Calculated properties

formula & symmetry & system & method & near-Fermi-level density of states (DOS, window half-width ≈ 0.4 eV) [states/eV per atom] \\
\hline
hexagonal OsScGe & P$\bar{6}$2m & neutral $\mathrm{Os_{Ge}}$ (next to 6 Os and 3 Sc), 27-atom cell & HSE06 & 0.290 \\
trigonal MoWNbS$_{6}$ & P3m1 & $\mathrm{Se_{S}}$ (site 1 of 6), 1 in 24 & r2SCAN+D3(BJ) & 0.248 \\